DFT results

r²SCAN gives substitutional Br on the As site in ZB indium(III) arsenide (charge state +2) a displacement of Br from the lattice site of 0.00 Å.